Relaxed structures from a DFT study of the aqueous cleavage of the Ge-Ge bond of GeH2(GeH3)-GeH3 (a cluster model of germanium) by F⁻; 6 further explicit waters

They can include metastable forms and fragments. Learned potentials proposed many of the starting structures.

The reactants' complex (1 F, 3 Ge, 20 H and 6 O atoms, charge -1, singlet), relaxed in B3LYP-D4 in a continuum of water:
30
pbc="F F F"
Ge 3.534 1.031 -0.275
Ge 2.126 -0.667 -1.306
Ge 0.502 0.344 -2.815
F -2.412 0.395 0.214
O -3.246 1.484 -2.018
O -2.879 -0.449 2.717
O -0.706 -2.288 2.377
O -0.175 1.524 0.928
O -1.556 -2.027 -0.28
O 1.159 -0.216 2.542
H 2.678 2.175 0.305
H 4.485 1.638 -1.329
H 4.393 0.443 0.864
H 3.014 -1.651 -2.104
H 1.401 -1.488 -0.22
H -0.63 -0.64 -3.18
H -0.136 1.594 -2.174
H 1.196 0.785 -4.122
H -2.432 1.647 -2.518
H -2.931 1.072 -1.17
H -2.783 -0.084 1.806
H -2.171 -1.128 2.753
H -0.941 -2.279 1.42
H -0.006 -1.601 2.463
H 0.337 1.691 0.122
H -1.024 1.104 0.619
H -0.778 -1.945 -0.851
H -1.878 -1.094 -0.152
H 1.164 0.189 3.422
H 0.696 0.442 1.961

The products' complex (1 F, 3 Ge, 20 H and 6 O atoms, charge -1, singlet), relaxed in B3LYP-D4 in a continuum of water:
30
pbc="F F F"
Ge 1.463 -2.443 -1.51
Ge 0.246 -0.358 -1.776
Ge -2.626 1.693 1.065
F 2.335 0.486 -1.143
O 1.203 2.783 1.886
O -1.524 -0.996 -2.146
O 2.019 3.086 -0.847
O -0.024 -1.745 1.845
O 1.965 0.208 1.454
O -2.217 -2.082 0.208
H 0.503 -3.654 -1.589
H 2.5 -2.592 -2.646
H 2.218 -2.518 -0.17
H -0.184 0.471 -0.565
H 0.519 0.449 -3.059
H -3.786 2.34 1.845
H -1.838 0.762 2
H -1.693 2.798 0.539
H 0.235 2.822 1.865
H 1.42 1.818 1.792
H -1.522 -1.646 -2.865
H -3.191 0.891 -0.118
H 2.153 2.117 -1.01
H 1.725 3.117 0.087
H 0.47 -2.571 1.731
H -0.799 -1.836 1.237
H 2.136 0.27 0.478
H 1.238 -0.449 1.546
H -2.016 -1.7 -0.692
H -2.925 -1.521 0.559

An intermediate (1 F, 3 Ge, 20 H and 6 O atoms, charge -1, singlet), relaxed in B3LYP-D4 in a continuum of water:
30
pbc="F F F"
Ge -1.005 -3.148 -1.324
Ge -0.075 -0.949 -1.788
Ge -3.131 0.456 -0.646
F 1.76 -1.403 -1.902
O 2.728 -1.041 0.637
O 2.594 1.703 1.007
O -0.986 2.87 0.536
O 0.247 1.338 2.505
O 0.399 -1.341 2.064
O 1.184 2.827 -1.143
H 0.047 -4.231 -1.641
H -2.257 -3.383 -2.187
H -1.39 -3.238 0.164
H -0.22 -0.346 -3.194
H 0.063 0.076 -0.661
H -4.439 -0.214 -1.289
H -2.146 -0.297 -1.707
H -2.941 -0.699 0.449
H 2.751 -0.056 0.719
H 2.478 -1.204 -0.297
H 2.195 2.098 0.197
H 1.838 1.659 1.634
H -1.719 2.326 0.163
H -0.625 2.321 1.27
H 0.12 1.513 3.45
H 0.215 0.351 2.401
H -0.291 -1.653 1.458
H 1.227 -1.316 1.518
H 1.027 2.126 -1.794
H 0.352 2.855 -0.602

An intermediate (1 F, 3 Ge, 20 H and 6 O atoms, charge -1, singlet), relaxed in B3LYP-D4 in a continuum of water:
30
pbc="F F F"
Ge 0.731 -0.165 1.666
Ge 0.352 2.201 1.238
Ge -0.158 -3.406 -1.108
F 1.6 2.367 -0.224
O 3.456 0.444 -0.986
O 1.736 -1.079 -2.645
O -1.33 2.19 2.907
O 0.106 1.131 -2.229
O -1.994 -0.034 -0.842
O -3.141 0.792 1.498
H 0.926 -0.918 0.342
H 2.007 -0.307 2.521
H -0.455 -0.768 2.437
H -0.838 2.699 0.414
H 1.028 3.248 2.133
H -0.94 -4.729 -1.563
H 0.297 -4.004 0.306
H -1.475 -2.71 -0.499
H 2.905 -0.132 -1.557
H 2.834 1.128 -0.671
H 1.991 -1.365 -3.536
H 1.225 -1.845 -2.255
H 0.655 1.649 -1.608
H -2.046 1.639 2.482
H 0.67 0.356 -2.455
H -1.234 0.408 -1.296
H -1.726 -0.969 -0.758
H -1.067 1.703 3.704
H -3.428 -0.032 1.92
H -2.687 0.506 0.663
